Calculated properties

DFT-LDA predicts that AgAlS2 (P-4m2) (remark: without LO-TO splitting) has a highest optical phonon frequency at Γ of 461 cm⁻¹.

DFT (PBEsol) predicts that Cu2ZnSnS3Se (P1, #1) (remark: without LO-TO splitting) has a highest optical phonon frequency at Γ of 328 cm⁻¹.